Calculated properties

| crystal | space group | method | shear modulus [GPa] | Young's modulus [GPa] |
|---|---|---|---|---|
| NaSr5Ni8Zn2Si2 | P-3m1, #164 | r2SCAN+rVV10 | 21 | 54 |
| Ni2SbAs | Pmmn, #59 | r²SCAN | 56 | 149 |
| Ba3SnO | Imma, #74 | r2SCAN+rVV10 | 27 | 66 |
| CoPt2Al6 | Immm, #71 | r²SCAN | 46 | 124 |